{"compound": "SnZnTe2", "system": "sheet", "method": "PBE+D3(BJ)", "remark": "doubtful", "ionization potential [eV]": 5.60}
{"compound": "In3GaTe2SeS", "space_group": "P3m1, no. 156", "system": "1 + 1 superlattice", "method": "rev-vdW-DF2", "V/N [Å³/atom]": 30.9}
{"compound": "GeGaSbTe4", "system": "2D form, two layers, turned 180°, Te over Sb", "method": "LDA", "remark": "doubtful", "near-Fermi-level density of states (DOS, window half-width ≈ 0.2 eV) [states/eV per atom]": 0.563, "interlayer binding energy of the bilayer [J m⁻²]": 0.328}
{"compound": "PtAu", "space_group": "P4/mmm, no. 123", "system": "1 + 1 superlattice", "method": "r²SCAN", "V/N [Å³/atom]": 16.4}
{"compound": "Zr2SSe3", "space_group": "P3m1, no. 156", "method": "PBE+D3(BJ)", "volumetric mass density [g/cm3]": 5.265, "average nearest-neighbor distance [angstrom]": 2.642, "lattice parameter a [angstrom]": 3.714, "lattice parameter c [angstrom]": 11.92, "Zr–neighbour distance averaged over the 6 closest atoms [angstrom]": 2.654}
{"compound": "CdBr2", "system": "sheet, two layers, parallel, Br over a deeper Br", "method": "r2SCAN+D3(BJ)", "interlayer binding energy of the bilayer [J m⁻²]": 0.186}
{"compound": "ZrTiNb2Si4", "space_group": "Pmmm", "system": "1 + 1 superlattice", "method": "r²SCAN", "computed bandgap [eV]": 0.00}
{"compound": "BaGa4", "space_group": "I4/mmm", "method": "PBE+D4", "near-Fermi-level density of states (DOS, window half-width ≈ 0.4 eV) [states/eV per atom]": 0.271}
{"compound": "PdAuCu2Sn4", "space_group": "Pmm2, no. 25", "system": "2 + 2 superlattice", "method": "GGA-PBE", "volumetric mass density [g/cm3]": 9.006, "average nearest-neighbor distance [angstrom]": 2.710, "lattice parameter a [angstrom]": 4.180, "lattice parameter b [angstrom]": 10.94, "lattice parameter c [angstrom]": 7.300, "Au–neighbour distance averaged over the 8 closest atoms [angstrom]": 2.848}
{"compound": "InGaSeTe", "system": "2D form, two layers, parallel, Se over Ga", "method": "PBE+D3(BJ)", "interlayer binding energy of the bilayer [J m⁻²]": 0.305}
{"compound": "NbWMo6", "space_group": "Pmmm, no. 47", "system": "1 + 1 superlattice", "method": "GGA-PBE", "V/N [Å³/atom]": 16.0}
{"compound": "Mn3Fe3SnGe", "space_group": "P-6m2, no. 187", "system": "1 + 1 superlattice", "method": "LDA", "near-Fermi-level density of states (DOS, window half-width ≈ 0.4 eV) [states/eV per atom]": 1.056, "spin polarization near the Fermi level [%]": 10.33, "largest atomic spin magnetic moment [μB]": 1.747}
{"compound": "Al2SbAs", "space_group": "P-4m2", "system": "1 + 1 superlattice", "method": "LDA", "V/N [Å³/atom]": 25.2}
{"compound": "Al2AsP", "space_group": "R3m, no. 160", "system": "2 + 2 superlattice", "method": "GFN1-xTB (tight binding)", "V/N [Å³/atom]": 21.5}
{"compound": "GaSe", "system": "sheet", "method": "rev-vdW-DF2", "ionization potential [eV]": 6.03}
{"compound": "SiGe", "space_group": "Pmma, no. 51", "system": "2 + 2 superlattice", "method": "GGA-PBE", "computed bandgap [eV]": 0.28, "measured": "Si0.5Ge0.5 (alloy, amorphous): optical gap 1.45 eV (film, hydrogenated a-Si,Ge:H, about 50 at.% Ge, glow discharge, Tauc plot)"}
{"compound": "ScInGaN3", "space_group": "Cm, no. 8", "method": "GGA-PBE", "volumetric mass density [g/cm3]": 5.352, "average nearest-neighbor distance [angstrom]": 2.032, "lattice parameter a [angstrom]": 5.971, "lattice parameter b [angstrom]": 10.38, "lattice parameter c [angstrom]": 5.435, "angle between the a and c axes of the conventional cell [degrees]": 90.17}
{"compound": "In3AsSb2", "space_group": "P3m1, no. 156", "method": "r²SCAN", "remark": "doubtful: it includes the strain energy of another functional's geometry", "formation energy from the elements [eV per atom]": -0.28}
{"compound": "SrPbPI", "system": "2D form, two layers, turned 180°, Pb over P", "method": "r2SCAN+rVV10", "remark": "doubtful", "vacuum work function [eV]": 6.27}
{"compound": "In3AlP2Sb2", "space_group": "Pmm2", "method": "PET-OMAD-S (machine-learned potential)", "formation energy from the elements [eV per atom]": -0.13}
{"compound": "LaScLu2O6", "space_group": "P3m1, no. 156", "system": "1 + 1 superlattice", "method": "GGA-PBE", "formation energy from the elements [eV per atom]": -3.45}
{"compound": "infinite-layer CaFeO2", "space_group": "P4/mmm, no. 123", "method": "r²SCAN", "near-Fermi-level density of states (DOS, window half-width ≈ 0.4 eV) [states/eV per atom]": 0.313, "spin polarization near the Fermi level [%]": -64.24, "largest atomic spin magnetic moment [μB]": 3.248}
{"compound": "Cd4MgZnN4", "space_group": "P4/nmm", "system": "2 + 2 superlattice", "method": "GGA-PBEsol", "volumetric mass density [g/cm3]": 6.715, "average nearest-neighbor distance [angstrom]": 2.092, "lattice parameter a [angstrom]": 3.380, "lattice parameter c [angstrom]": 25.78, "Zn–neighbour distance averaged over the 2 closest atoms [angstrom]": 1.836, "Mg–neighbour distance averaged over the 2 closest atoms [angstrom]": 1.958}
{"compound": "MnCoPt3Ni3", "space_group": "Pmmm", "system": "2 + 2 superlattice", "method": "PET-OMat-S (machine-learned potential)", "polycrystalline shear modulus in the Voigt-Reuss-Hill approximation [GPa]": 91.22, "E_Hill [GPa]": 232.9}
{"compound": "MnFePtNi", "space_group": "R3m, no. 160", "method": "GGA-PBEsol", "remark": "not the ground state", "magnetic moment per atom [μB/atom]": 1.73}
{"compound": "TaNbC", "space_group": "P3m1, no. 156", "method": "SCAN", "V/N [Å³/atom]": 13.8}
{"compound": "MgLaScO4", "space_group": "P4/nmm", "system": "2 + 2 superlattice", "method": "MACE-MPA-0 (machine-learned potential)", "V/N [Å³/atom]": 12.5}
{"compound": "HfNbSi2C4", "space_group": "P3m1, no. 156", "system": "1 + 1 superlattice", "method": "LDA", "near-Fermi-level density of states (DOS, window half-width ≈ 0.4 eV) [states/eV per atom]": 0.304}
{"compound": "Pt2GeSi", "space_group": "Pmn21, no. 31", "method": "PET-OMAD-S (machine-learned potential)", "formation energy from the elements [eV per atom]": -0.62}
{"compound": "Zn4S2TeSe", "space_group": "P-4m2, no. 115", "system": "1 + 1 superlattice", "method": "LAK", "remark": "doubtful", "directional harmonic mean hole mass ⟨1/mh*⟩⁻¹ [m_e]": 0.483}
{"compound": "calcium chloride (CaCl2)", "system": "2D form, two layers, parallel, Cl over a deeper Cl", "method": "GGA-PBE", "computed bandgap [eV]": 5.52}
{"compound": "MnFeC2O6", "space_group": "R32", "system": "2 + 2 superlattice", "method": "GGA-PBEsol", "remark": "not the ground state", "formation energy from the elements [eV per atom]": -1.33}